Computed values

According to r2SCAN meta-GGA, the (001) face of ScPt$_2$Si (space group Cmcm) (Pt-terminated, with Pt beneath) has a work function of 4.64 eV.

According to r2SCAN meta-GGA, a random alloy of Ti0.75Zr0.25B2 (space group P6/mmm) has a mixing energy of 35.2 meV/atom, an interaction parameter of 0.563 eV per shared site, a density of 4.94 g/cm³ and a volume above Vegard's law of 0.7 %.

According to r2SCAN+rVV10, the (110) face of chalcopyrite MgSnAs$_2$ (space group I$\bar{4}$2d) (MgSnAs$_2$-terminated, with MgSnAs$_2$ beneath, from the bulk band edges) has an electron affinity of 4.33 eV.

At the r2SCAN+rVV10 with HSE06 band edges level, Vac$_{\mathrm{Bi}}$ in BaMg$_2$Bi$_2$ (space group P$\bar{3}$m1) (optimal growth conditions for forming the defect) (remark: further charges may be stable) shows a formation energy with Fermi level in mid gap of 1.64 eV.